Calculated properties

[r2SCAN] Sr3Ag4Si2 (space group C2/m): interband part of Im ε(ω) at a photon energy of 3 eV = 4.1, interband part of Im ε(ω) at a photon energy of 5 eV = 4.4
[r2SCAN+U] Cs2VO(P2O7) (space group Pnma): net magnetic moment μ = 0.08 Bohr magnetons per atom